| crystal | space group | theory | remark | result |
|---|---|---|---|---|
| C2GeSi2 | R-3m | GFN1-xTB (tight binding) | - | cell volume per atom 14.8 Å^3/atom |
| NbRh₂Pt | #123 | PET-MAD-S 1.6 (machine-learned potential) | without LO-TO splitting | top zone-centre optical mode 209 cm-1 |